First-principles data

## AsGeP (P1)
r2SCAN+rVV10 results
CB effective mass mn* within the layers: 0.66 m_0
electron DOS effective mass: 1.1 m_0
effective DOS Nc (T = 300 K): 2.8e+19 per cm³
energy offset of the second conduction band from the first: 0.52 eV
effective mass of a hole (m*h): 0.43 m_0
hole effective mass parallel to the layers: 1.2 m_0